Computed values

NbRuP(001) (Pnma), 7.1 Å thick | r2SCAN | surface energy per unit area: 2.70 J/m2
CsAuF$_{6}$(11$\bar{2}$0) (R$\bar{3}$m), 12.1 Å thick | HSE06 | surface energy per unit area: 0.07 J/m2
FrHPo(010) (Amm2), 9.4 Å thick | HSE06 | surface energy per unit area: 0.18 J/m2
Pt2AuZn7 (P3m1), (11-20) surface, 6.4 Å film | vdW-DF3-opt1 (remark: doubtful: it includes the strain energy of another functional's geometry) | surface energy per unit area: 1.05 J/m2
SrAuBiSe3 (P21/m), (010) surface, 12.2 Å film | LDA (remark: doubtful: it includes the strain energy of another functional's geometry) | surface energy per unit area: 0.61 J/m2
V$_{2}$Mo$_{3}$(10$\bar{1}$1) (R$\bar{3}$m), 7.2 Å thick | r2SCAN | surface energy per unit area: 3.35 J/m2
In$_{3}$Sb$_{2}$(10$\bar{1}$0) (P$\bar{3}$m1), 12.7 Å thick | r2SCAN+SOC | surface energy per unit area: 0.38 J/m2
Ba$_{2}$PdCuP$_{2}$(11$\bar{2}$0) (P$\bar{6}$m2), 6.2 Å thick | GAM (remark: doubtful: it includes the strain energy of another functional's geometry) | surface energy per unit area: 0.57 J/m2
CoCu5Al4 (C2/m), (010) surface, 5.9 Å film | HSE06 (remark: doubtful: it includes the strain energy of another functional's geometry) | surface energy per unit area: 1.41 J/m2
In$_{4}$PAs$_{3}$(010) (Cm), 8.5 Å thick | SevenNet-0 (machine-learned potential) | surface energy per unit area: 0.42 J/m2
Mg$_{2}$Zn$_{2}$Se$_{3}$Te(010) (Cm), 4.2 Å thick | HISS (remark: doubtful: it includes the strain energy of another functional's geometry) | surface energy per unit area: 0.34 J/m2
Y$_{2}$PdAg(110) (P4/mmm), 5.0 Å thick | r2SCAN+rVV10 | surface energy per unit area: 1.18 J/m2
Y$_{2}$RhGa$_{3}$(10$\bar{1}$0) (P6$_{3}$/mmc), 4.7 Å thick | r2SCAN+rVV10 | surface energy per unit area: 1.36 J/m2
SrAgBi(11$\bar{2}$0) (P6$_{3}$mc), 7.3 Å thick | HSE06 (remark: doubtful: it includes the strain energy of another functional's geometry) | surface energy per unit area: 0.61 J/m2
MgYCu2 (Fm-3m), (110) surface, 9.3 Å film | HSE06 (remark: doubtful: it includes the strain energy of another functional's geometry) | surface energy per unit area: 1.06 J/m2
MgVN2 (R-3m), (10-10) surface, 5.8 Å film | HSE06 (remark: doubtful: it includes the strain energy of another functional's geometry) | surface energy per unit area: 2.41 J/m2
Sc2As (P4/nmm), (101) surface, 13.9 Å film | r2SCAN+SOC (remark: doubtful: it includes the strain energy of another functional's geometry) | surface energy per unit area: 1.66 J/m2
Hf$_{2}$PtGa$_{2}$(100) (C2/m), 9.0 Å thick | r2SCAN | surface energy per unit area: 1.96 J/m2
Ag$_{2}$CuAl$_{2}$(010) (Imm2), 7.5 Å thick | HSE06 (remark: doubtful: it includes the strain energy of another functional's geometry) | surface energy per unit area: 1.17 J/m2
Sc$_{5}$MnCu$_{4}$(101) (P4/mmm), 12.5 Å thick | r2SCAN (remark: doubtful) | surface energy per unit area: 1.61 J/m2
HfNbCN(11$\bar{2}$0) (P3m1), 7.8 Å thick | r2SCAN+SOC (remark: doubtful: it includes the strain energy of another functional's geometry) | surface energy per unit area: 3.06 J/m2
HfV$_{2}$Ga$_{4}$(101) (I4/mmm), 16.0 Å thick | PET-OMAD-S (machine-learned potential) | surface energy per unit area: 1.54 J/m2
Pd$_{5}$Ni(101) (P4/mmm), 10.6 Å thick | WC (remark: doubtful: it includes the strain energy of another functional's geometry) | surface energy per unit area: 2.10 J/m2
RhNi$_{4}$(110) (I4/mmm), 5.4 Å thick | r2SCAN | surface energy per unit area: 2.47 J/m2
FeAuSb$_{4}$(110) (P2/m), 6.3 Å thick | MS-PBEl (remark: doubtful: it includes the strain energy of another functional's geometry) | surface energy per unit area: 0.58 J/m2
Mn$_{5}$FeCo$_{4}$(110) (P4/mmm), 7.9 Å thick | MEAM (force field) | surface energy per unit area: 1.63 J/m2
YCuIn(10$\bar{1}$0) (P$\bar{6}$2m), 12.9 Å thick | HISS (remark: doubtful: it includes the strain energy of another functional's geometry) | surface energy per unit area: 1.47 J/m2
Zn$_{2}$HfO$_{4}$(010) (Pbam), 14.4 Å thick | r2SCAN+rVV10 (remark: doubtful: it includes the strain energy of another functional's geometry) | surface energy per unit area: 0.75 J/m2
Ag2GeSSe2 (Cmc21), (100) surface, 12.1 Å film | r2SCAN+D3(BJ)-ATM | surface energy per unit area: 0.23 J/m2
CuInSn$_{2}$(110) (P4/mmm), 6.8 Å thick | HSEsol (remark: doubtful: it includes the strain energy of another functional's geometry) | surface energy per unit area: 0.40 J/m2
PtAu$_{3}$(110) (P4/mmm), 4.1 Å thick | r2SCAN | surface energy per unit area: 1.35 J/m2
Nb2WTiC4 (R3m), (11-20) surface, 7.7 Å film | HSE06 (remark: doubtful: it includes the strain energy of another functional's geometry) | surface energy per unit area: 3.29 J/m2